Relaxed structures from a DFT study of a Si dangling bond (backed by two Si and one O) near the interface of SiO2 on Si(001)

They can include metastable forms and reference structures, such as a clean host or a free molecule. Learned potentials proposed many of the starting structures, and made any amorphous part.

A reaction's end (H7O86Si166, charge +1), relaxed in HSE06:
259
Lattice="12.1738 0 0 0 12.1738 0 -0.3008 0.1299 29.8115" pbc="T T T"
O 0.975 8.334 0.031
O 5.988 6.082 0.133
Si 9.372 11.265 0.13
O 3.824 1.379 0.25
Si 2.468 8.957 0.424
O 10.435 10.116 0.508
Si 2.273 0.927 0.567
Si 5.303 1.917 0.72
Si 4.5 5.561 0.653
Si 7.473 6.626 0.697
Si 11.732 7.688 0.651
Si 7.132 10.572 0.653
Si 11.914 3.913 0.764
Si 9.569 3.297 0.924
O 9.873 0.33 1.02
Si 2.331 10.985 1.703
Si 3.527 7.344 1.837
Si 6.124 0.078 1.947
Si 10.918 9.441 1.941
Si 1.124 2.437 1.971
Si 12.107 5.878 2.001
Si 7.213 8.596 1.953
Si 4.831 3.74 2.08
Si 8.423 4.976 2.061
Si 9.665 1.404 2.236
Si 0.526 10.418 3.181
Si 4.182 11.56 3.16
Si 2.929 3.146 3.326
Si 1.774 6.644 3.27
Si 5.332 8.013 3.252
Si 9.049 9.095 3.346
Si 6.649 4.287 3.424
Si 10.258 5.561 3.404
Si 7.812 0.69 3.452
Si 11.59 1.782 3.462
Si 3.553 1.222 4.567
Si 5.997 6.182 4.649
Si 1.133 8.55 4.552
Si 4.757 9.805 4.639
Si 10.884 3.68 4.699
Si 2.371 4.92 4.73
Si 8.448 10.962 4.68
Si -0.043 12.109 4.734
Si 7.21 2.485 4.799
Si 9.659 7.347 4.774
Si 1.787 0.611 6.019
Si 5.336 1.834 6.023
Si 0.527 4.306 6.05
Si 4.208 5.532 6.043
Si 11.53 7.973 6.026
Si 2.935 9.156 5.978
Si 6.6 10.368 6.016
Si 9.072 3.075 6.081
Si 7.804 6.737 6.063
Si 10.266 11.556 6.052
Si 9.672 1.228 7.395
Si 1.147 2.454 7.365
Si 4.78 3.676 7.378
Si 8.434 4.904 7.412
Si -0.069 6.135 7.39
Si 3.569 7.354 7.379
Si 7.206 8.559 7.41
Si 10.882 9.756 7.42
Si 2.361 10.967 7.379
Si 5.989 12.194 7.377
Si 7.825 0.636 8.726
Si 11.497 1.856 8.734
Si 2.961 3.077 8.732
Si 6.604 4.269 8.749
Si 10.274 5.523 8.745
Si 1.755 6.725 8.743
Si 4.175 11.572 8.742
Si 5.389 7.939 8.763
Si 9.044 9.143 8.767
Si 0.534 10.395 8.751
Si -0.075 0.053 10.106
Si 3.566 1.244 10.081
Si 7.234 2.455 10.101
Si 10.896 3.688 10.093
Si 2.373 4.895 10.1
Si 5.989 6.09 10.117
Si 9.639 7.306 10.128
Si 1.124 8.55 10.082
Si 4.785 9.766 10.109
Si 8.434 10.995 10.091
Si 5.396 1.84 11.434
Si 11.482 7.93 11.446
Si 2.947 9.135 11.431
Si 10.258 11.623 11.44
Si 1.747 0.662 11.463
Si 9.06 3.099 11.45
Si 0.566 4.27 11.453
Si 4.172 5.489 11.499
Si 7.813 6.675 11.49
Si 6.609 10.393 11.451
Si 2.332 10.966 12.748
Si 9.673 1.289 12.801
Si 4.81 3.634 12.828
Si -0.039 6.095 12.781
Si 3.536 7.339 12.828
Si 7.189 8.544 12.768
Si 10.832 9.771 12.757
Si 6.004 12.222 12.819
Si 1.183 2.477 12.874
Si 8.434 4.858 12.895
Si 10.343 5.513 14.147
Si 5.376 7.967 14.139
Si 8.989 9.192 14.099
Si 0.508 10.329 14.076
Si 4.142 11.542 14.111
Si 7.836 0.738 14.157
Si 11.484 1.907 14.185
Si 1.739 6.676 14.207
Si 3.046 3.02 14.259
Si 6.572 4.222 14.263
Si 9.711 7.392 15.406
Si 8.376 11.05 15.429
Si -0.137 12.158 15.412
Si 5.971 6.159 15.475
Si 1.066 8.523 15.506
Si 4.785 9.774 15.52
Si 3.629 1.12 15.601
Si 10.888 3.716 15.592
Si 2.498 4.889 15.582
Si 7.147 2.389 15.727
Si 7.937 6.593 16.634
Si 10.281 11.381 16.738
Si 1.82 12.216 16.668
Si 11.28 8.414 16.831
Si 2.85 9.302 16.772
Si 6.444 10.91 16.762
Si 8.87 3.558 16.87
Si 0.669 4.23 16.855
Si 5.555 1.031 16.99
Si 4.301 5.562 17
O 8.275 5.064 17.108
O 10.784 9.909 17.245
O 2.307 10.78 17.275
H 4.785 4.332 17.694
O 0.479 5.552 17.764
O 1.026 3.004 17.916
O 7.851 7.632 17.888
H 10.058 12.242 17.93
O 3.087 8.408 18.133
O 6.87 10.15 18.162
O 11.448 7.754 18.308
O 1.356 0.539 18.352
O 9.21 3.106 18.408
Si 4.154 7.284 18.646
Si 7.033 8.67 18.805
Si 11.718 6.274 18.857
H 1.47 11.942 18.935
O 10.324 5.481 18.965
O 5.547 8.056 18.952
Si 1.611 2.077 19.064
Si 4.635 1.325 19.197
O 3.202 2.171 19.223
Si 9.642 4.155 19.574
O 4.289 12.014 19.797
O 3.72 6.712 20.125
O 5.628 2.104 20.198
O 0.35 6.298 20.227
O 7.845 8.823 20.188
O 0.768 1.985 20.418
O 10.772 3.424 20.436
O 8.391 4.619 20.447
H 2.127 11.044 20.613
O 6.073 5.727 20.804
O 10.585 0.885 21.12
O 7.996 1.461 21.1
H 2.404 7.892 21.063
O 8.728 11.145 21.116
Si 3.477 11.405 21.088
Si 11.507 2.219 21.175
Si 4.704 6.357 21.389
Si 6.55 2.022 21.53
Si 7.263 4.922 21.538
Si 8.117 9.702 21.52
Si 9.112 0.433 21.658
Si 0.51 6.972 21.68
O 1.688 8.074 21.679
O 4.188 10.106 21.704
O 6.711 3.514 22.116
O 11.311 7.701 22.073
O 3.348 0.378 22.211
O 5.044 7.708 22.191
O 3.998 5.242 22.311
O 6.703 9.832 22.274
O 9.17 9.041 22.524
Si 5.233 9.258 22.596
O 5.852 1.077 22.651
O 11.766 2.681 22.691
O 0.783 5.728 22.668
O 7.77 5.824 22.777
Si 4.333 1.155 23.235
O 3.899 2.7 23.177
O 9.968 4.587 23.207
Si 10.368 8.258 23.244
O 9.055 0.517 23.268
Si 3.872 4.249 23.585
Si 10.997 3.524 23.849
Si 8.948 5.653 23.875
O 9.719 7.047 24.102
Si 1.076 5.325 24.193
O 11.257 9.167 24.247
O 5.005 9.427 24.192
O 2.451 4.514 24.28
O 11.314 0.256 24.48
Si 9.858 0.933 24.601
O 4.235 0.465 24.696
O 10.096 2.524 24.729
O -0.087 4.325 24.726
O 5.039 4.537 24.67
O 1.699 12.003 24.986
O 1.144 6.67 25.06
O 4.807 7.066 25.151
O 8.394 5.113 25.28
Si 5.439 8.518 25.469
O 7.061 8.513 25.631
Si 0.226 12.167 25.634
Si 3.084 0.114 25.786
O 9.069 0.45 25.898
Si 4.944 5.628 25.865
Si 11.174 9.386 25.86
O 9.586 9.425 26.133
O -0.25 10.76 26.314
Si 1.125 7.385 26.504
O 2.262 8.533 26.523
O 0.323 1.321 26.595
O 11.871 8.146 26.648
O 2.913 1.407 26.749
O 6.281 5.743 26.746
Si 8.07 9.277 26.651
O 3.308 11.017 26.747
Si 7.752 5.083 26.758
O 3.675 5.246 26.765
O 7.464 10.768 26.833
O 4.813 8.996 26.884
O 7.462 3.568 27.21
Si 8.291 12.108 27.198
Si 3.321 9.492 27.275
Si 1.564 1.938 27.483
O 1.755 3.558 27.635
O 1.398 6.216 27.609
O 7.293 1.055 27.765
Si 2.487 5.013 27.826
O 8.726 5.897 27.765
O 8.16 8.482 28.05
Si 7.295 2.528 28.426
O 9.33 11.737 28.375
Si 8.74 7.163 28.809
O 1.286 1.223 28.908
O 3.019 9.395 28.861
H -0.164 4.275 29.166
H 6.04 10.486 29.225
O 5.903 2.597 29.264
O 3.183 5.169 29.279
O 10.266 7.434 29.342
O 8.562 2.824 29.373

A reaction's end (H7O86Si166, charge +1), relaxed in HSE06:
259
Lattice="12.1738 0 0 0 12.1738 0 -0.3008 0.1299 29.8115" pbc="T T T"
O 0.968 8.33 0.034
O 5.98 6.081 0.132
Si 9.369 11.262 0.132
O 3.818 1.378 0.253
Si 2.462 8.955 0.419
O 10.429 10.111 0.51
Si 2.267 0.925 0.566
Si 4.49 5.56 0.647
Si 5.297 1.918 0.718
Si 7.466 6.625 0.692
Si 11.726 7.685 0.652
Si 7.127 10.572 0.653
Si 11.908 3.912 0.764
Si 9.562 3.295 0.924
O 9.871 0.323 1.029
Si 2.326 10.983 1.702
Si 3.521 7.344 1.835
Si 6.119 0.079 1.946
Si 10.912 9.438 1.943
Si 1.118 2.437 1.971
Si 12.102 5.876 2.003
Si 7.208 8.595 1.952
Si 4.824 3.741 2.077
Si 8.417 4.976 2.059
Si 9.661 1.403 2.239
Si 0.521 10.419 3.181
Si 4.177 11.561 3.16
Si 2.923 3.147 3.325
Si 1.769 6.645 3.27
Si 5.326 8.014 3.25
Si 9.043 9.096 3.346
Si 6.642 4.289 3.421
Si 10.251 5.562 3.404
Si 7.806 0.691 3.453
Si 11.585 1.784 3.463
Si 3.548 1.224 4.567
Si 5.992 6.184 4.647
Si 1.129 8.552 4.552
Si 4.753 9.806 4.638
Si 10.878 3.683 4.699
Si 2.366 4.922 4.73
Si 8.443 10.963 4.681
Si -0.048 12.111 4.734
Si 7.204 2.487 4.798
Si 9.654 7.349 4.774
Si 1.782 0.614 6.02
Si 5.33 1.838 6.024
Si 0.521 4.31 6.049
Si 4.203 5.534 6.043
Si 11.525 7.976 6.025
Si 2.931 9.159 5.978
Si 6.595 10.37 6.016
Si 9.066 3.078 6.081
Si 7.799 6.74 6.063
Si 10.261 11.559 6.053
Si 9.667 1.233 7.396
Si 1.142 2.459 7.365
Si 4.775 3.681 7.38
Si 8.428 4.907 7.412
Si -0.073 6.139 7.391
Si 3.567 7.358 7.378
Si 7.203 8.562 7.411
Si 10.878 9.759 7.421
Si 2.357 10.97 7.38
Si 5.983 12.198 7.377
Si 7.819 0.642 8.727
Si 11.492 1.862 8.736
Si 2.954 3.083 8.732
Si 10.269 5.526 8.743
Si 1.753 6.73 8.742
Si 4.17 11.578 8.743
Si 6.599 4.276 8.752
Si 5.387 7.941 8.765
Si 9.041 9.146 8.768
Si 0.53 10.399 8.753
Si -0.076 0.059 10.106
Si 3.556 1.251 10.081
Si 7.225 2.46 10.102
Si 10.895 3.696 10.095
Si 2.374 4.904 10.101
Si 5.984 6.095 10.125
Si 9.633 7.306 10.128
Si 1.122 8.553 10.083
Si 4.782 9.77 10.109
Si 8.43 11 10.089
Si 5.381 1.855 11.433
Si 9.054 3.107 11.446
Si 11.479 7.923 11.443
Si 2.947 9.135 11.431
Si 10.255 11.632 11.437
Si 1.74 0.669 11.47
Si 0.566 4.283 11.453
Si 4.169 5.494 11.51
Si 7.814 6.676 11.499
Si 6.606 10.404 11.45
Si 10.834 9.772 12.741
Si 2.341 10.969 12.746
Si 5.982 0.058 12.807
Si 9.672 1.301 12.797
Si 4.798 3.639 12.845
Si -0.034 6.102 12.794
Si 3.535 7.347 12.838
Si 7.172 8.55 12.769
Si 1.189 2.496 12.873
Si 8.434 4.857 12.905
Si 7.809 0.784 14.131
Si 9.001 9.175 14.088
Si 0.512 10.297 14.06
Si 4.138 11.557 14.122
Si 11.48 1.941 14.175
Si 10.35 5.496 14.153
Si 1.745 6.682 14.225
Si 5.371 7.974 14.159
Si 3.04 3.019 14.285
Si 6.569 4.226 14.273
Si -0.01 12.207 15.347
Si 9.706 7.372 15.405
Si 8.245 11.055 15.373
Si 5.967 6.162 15.486
Si 1.072 8.525 15.538
Si 4.759 9.781 15.532
Si 3.593 1.103 15.617
Si 10.918 3.724 15.632
Si 2.499 4.896 15.604
Si 7.137 2.397 15.749
Si 10.33 11.23 16.304
Si 7.93 6.594 16.645
Si 1.806 0.099 16.824
Si 11.273 8.379 16.837
Si 2.833 9.343 16.818
Si 6.382 10.929 16.804
Si 8.882 3.566 16.88
Si 0.677 4.33 16.93
Si 5.522 1.056 17.01
Si 4.303 5.568 17.015
O 8.283 5.071 17.123
O 10.74 9.922 17.124
O 2.308 10.806 17.32
O 0.382 5.779 17.609
H 4.792 4.335 17.7
O 7.856 7.649 17.885
H 9.857 0.395 18.136
O 3.082 8.411 18.146
O 1.241 0.765 18.19
O 1.039 3.341 18.175
O 6.881 10.163 18.169
O 9.232 3.106 18.412
O 11.327 7.843 18.37
H 10.278 12.065 18.513
Si 4.152 7.292 18.657
Si 7.034 8.677 18.812
Si 11.692 6.347 18.851
O 5.548 8.068 18.942
Si 1.572 2.092 19.045
O 10.355 5.471 18.987
Si 4.589 1.328 19.226
O 3.183 2.175 19.226
Si 9.66 4.148 19.595
O 4.294 12.008 19.813
O 3.726 6.719 20.131
O 5.616 2.107 20.198
O 0.393 6.35 20.179
O 7.845 8.83 20.191
O 0.769 1.972 20.44
O 8.39 4.627 20.433
O 10.758 3.407 20.476
H 2.113 11.003 20.626
O 6.075 5.729 20.801
O 10.576 0.875 21.132
O 7.986 1.451 21.091
H 2.409 7.957 21.092
O 8.728 11.143 21.134
Si 3.446 11.387 21.084
Si 11.525 2.197 21.187
Si 4.708 6.355 21.396
Si 6.54 2.017 21.525
Si 7.265 4.918 21.532
Si 8.118 9.698 21.533
Si 9.104 0.437 21.672
Si 0.527 6.97 21.665
O 1.697 8.075 21.725
O 4.198 10.102 21.705
O 6.717 3.51 22.109
O 11.312 7.674 22.057
O 3.345 0.361 22.218
O 5.051 7.702 22.201
O 4.004 5.235 22.31
O 6.71 9.82 22.295
O 9.18 9.024 22.518
O 0.787 5.708 22.636
Si 5.231 9.257 22.602
O 5.851 1.075 22.652
O 11.763 2.654 22.713
O 7.773 5.819 22.773
Si 4.328 1.142 23.23
O 3.896 2.69 23.177
O 9.96 4.567 23.206
Si 10.378 8.239 23.232
O 9.037 0.535 23.281
Si 3.873 4.238 23.58
Si 10.998 3.513 23.854
Si 8.949 5.641 23.871
O 9.729 7.031 24.096
Si 1.076 5.322 24.17
O 11.263 9.151 24.235
O 5 9.421 24.199
O 2.452 4.513 24.273
O 11.299 0.245 24.485
Si 9.851 0.938 24.612
O 4.234 0.461 24.698
O -0.088 4.333 24.717
O 5.038 4.527 24.668
O 10.102 2.524 24.756
O 1.144 6.672 25.031
O 1.693 11.999 24.982
O 4.804 7.057 25.158
O 8.392 5.11 25.279
Si 5.434 8.509 25.472
O 7.057 8.504 25.633
Si 0.22 12.156 25.63
Si 11.173 9.374 25.847
Si 3.08 12.281 25.78
O 9.06 0.452 25.907
Si 4.942 5.615 25.863
O 9.585 9.417 26.12
O -0.25 10.746 26.307
Si 1.122 7.375 26.482
O 2.259 8.523 26.517
O 0.316 1.308 26.597
O 11.867 8.131 26.635
Si 8.071 9.27 26.645
O 6.278 5.73 26.748
O 3.301 11.009 26.742
O 2.907 1.396 26.752
Si 7.75 5.074 26.755
O 3.677 5.227 26.766
O 7.464 10.759 26.836
O 4.809 8.987 26.889
O 7.465 3.557 27.208
Si 8.284 12.103 27.202
Si 3.314 9.485 27.269
Si 1.558 1.927 27.481
O 1.749 3.547 27.637
O 1.392 6.202 27.585
O 7.283 1.044 27.776
Si 2.481 5.003 27.817
O 8.723 5.886 27.767
O 8.166 8.477 28.046
Si 7.289 2.521 28.426
O 9.326 11.736 28.38
Si 8.737 7.156 28.805
O 1.279 1.218 28.91
O 3.009 9.39 28.857
H -0.168 4.276 29.167
H 6.036 10.486 29.226
O 5.896 2.599 29.264
O 3.169 5.171 29.276
O 10.261 7.425 29.346
O 8.554 2.817 29.378
